Computed values

crystal	space group	method	dω/dP of the highest-frequency phonon [cm-1/GPa]	Grüneisen parameter γi of the highest-wavenumber mode	lowest mode Grüneisen constant from 50 cm-1 upwards	volumetric elastic modulus [GPa]	measured
orthorhombic CaAg	Cmcm, orthorhombic	r2SCAN	7.4	1.56	0.4	37	-
hexagonal GdFe4B	P6/mmm, hexagonal	r2SCAN	6.3	1.53	0.34	146	-
Cu3Si	I4/mmm	r2SCAN	3.8	2.13	2.0	162	-
rhombohedral Cd4TeSe3	R3m, rhombohedral	r2SCAN+rVV10	5.1	1.30	0.6	51	-
CdIn4P4S	R3m	r2SCAN+rVV10	5.7	1.17	-1.5	69	-
orthorhombic CaMgSi	Pnma, orthorhombic	r2SCAN	6.0	1.07	0.7	53	-
orthorhombic BN	Fmm2, orthorhombic	r2SCAN+rVV10	4.8	0.12	-0.23	35	BN (zinc blende, F-43m): bulk modulus = 400 GPa (300 K, adiabatic, derived from elastic constants)
Sr2B2O5	P21/c	r2SCAN	7.4	0.39	-0.4	73	-